According to r2SCAN, perovskite-type YRh3B has a formation energy from the elements of -0.83 eV atom⁻¹. According to r2SCAN, SrLa4AcGa5HfO18 (P3, #143) has a formation energy from the elements of -3.06 eV atom⁻¹. According to r2SCAN, Ga2Ti2O7 (I4/m) has a formation energy from the elements of -2.75 eV atom⁻¹. At the r2SCAN level, BiMgZnInO6 (Pna2_1, #33) shows a formation energy from the elements of -1.71 eV atom⁻¹. According to r2SCAN, the tantalum cobalt boride Ta3CoB5 (P-62m, #189) has a formation energy from the elements of -0.64 eV atom⁻¹. According to r2SCAN, the Zr-Ta-Re compound Zr2Ta3Re (P6_3/mmc, #194) has a formation energy from the elements of -0.21 eV atom⁻¹. According to r2SCAN, Ta5WC3 (P3m1) has a formation energy from the elements of -0.59 eV atom⁻¹. According to r2SCAN, the yttrium nickel silicide YNi2Si2 (P4/nmm, #129) has a formation energy from the elements of -0.87 eV atom⁻¹. According to r2SCAN+rVV10, the protactinium antimonide PaSb (Pm-3m, #221) has a formation energy from the elements of -0.57 eV atom⁻¹. According to r2SCAN, the manganese iron aluminum boride Mn4Fe10AlB4 (P-4m2, #115) has a formation energy from the elements of -0.17 eV atom⁻¹. According to PBEsol, Y2BiInTa2O12 (P2/c, #13) has a formation energy from the elements of -2.61 eV atom⁻¹. At the r2SCAN level, Ca3MgHf3ZrO12 (P1) shows a formation energy from the elements of -3.55 eV atom⁻¹. At the r2SCAN level, the Ni-Hg-Zn-Al compound Ni4Hg2ZnAl2 (I4/mmm, #139) shows a formation energy from the elements of -0.28 eV atom⁻¹. Experiment gives WB (I41/amd) a formation enthalpy of -17 kcal/mol (298 K). According to r2SCAN, WB (Fm-3m) has a formation energy from the elements of -0.13 eV atom⁻¹. According to LDA, the Zr-Ni-Be compound ZrNi3Be2 (Cmmm, #65) has a formation energy from the elements of -0.46 eV atom⁻¹. According to r2SCAN, NaTa2C2F (P4/nmm) has a formation energy from the elements of -1.31 eV atom⁻¹.